compound & case & theory & remark & trap charge state in equilibrium with E$_F$ at E$_v$ of 4H-SiC [e] & defect charge state with the Fermi level at the conduction band edge of 4H-SiC [e] \\
\hline
near-interfacial O_i defect in the SiO$_2$-on-4H-SiC(11-20) structure & 1.4 Å into the 4H-SiC from interface 1, bonded to 2 Si at charge +2, bonded to 3 Si at charge -2 & HISS & one site in one model; shallow levels aren't counted; includes a wider rearrangement of the stack; its rebonding leaves an atom further out short of a bond; the defect moves or rebonds away from this site & 2 & 0.00 \\